Calculated properties

formula	symmetry	system	theory	remark	effective mass of electrons [m_e]	experimental value
rhombohedral ScNa3Cl6	R3, #146	cell parameters taken from Na3LuCl6	r2SCAN	doubtful	6.82	-
ScGaO3	P63/mmc	-	PBEsol	-	0.27	-
monoclinic Au2Cs2SeS5	C2, #5	-	TPSS	-	0.70	-
cubic ScCaRaSbO6	F-43m, #216	-	MVS	doubtful	0.58	-
YHCl2	P63/mmc	+1% uniaxial strain along [1-100]	GLLB-SC	-	1.43	-
monoclinic Sn4Pb6Se4TeS5	Pm, #6	-	TASK	doubtful	0.52	-
tetragonal In2Zn5O8	I-4m2, #119	-	r2SCAN	-	0.16	-
Cs3KF4	R3m	-	HSE06	-	0.47	-
tetragonal Mg4RbPAs2	P4/mmm, #123	-	PBEsol	doubtful	0.37	-
rhombohedral Ti2Si5C7	R3m, #160	(0001) biaxial strain, ε = -0.75%	PBEsol	-	0.53	-
monoclinic Ti2Al2O7	C2/c, #15	P = 3 GPa	TM	-	2.29	-
Hf2TiSiC4	P3m1	P3m1 order with 30% unlike pairs	PBEsol	-	0.62	-
chalcopyrite MgGeAs2	-	(100) biaxial strain, ε = +2.4%	HSE06	-	0.10	-
monoclinic Al4BaO7	C2/c, #15	under uniaxial strain of +1.2% in the [001] direction	r2SCAN	-	0.43	-
monoclinic C18H15NO2	P21, #4	-	HSE06+D3	-	2.45	-
hexagonal Sc2Mg2O5	P63/mmc, #194	-	PBEsol	-	0.79	-
monoclinic SbAlO3	Cm, #8	cell parameters taken from SbGaO3	PBEsol	-	0.43	-
Cd2Al2S2Se3	P-3m1	-	AK13	-	0.41	-
monoclinic C2H6Hg	P21/c, #14	-	mBEEF	doubtful	1.09	-
rhombohedral Ga2MgSiO6	R3, #146	-	rSCAN	-	0.34	-
triclinic C16H8F6O6S2	P-1, #2	P = 1 GPa	rVV10	doubtful	2.53	-
24R-SiC	R3m	-	GFN1-xTB (tight binding)	-	0.60	SiC (α, P63mc): electron mass 0.6 m_e (averaged effective mass)
tetragonal Ca2RbCsSb2	P4mm, #99	cell parameters taken from CsRbCa2Bi2	r2SCAN	-	0.25	-
triclinic tetrathiafulvalene (C6H4S4)	-	P = 4.5 GPa	rVV10	doubtful: the cell isn't fully relaxed	2.08	-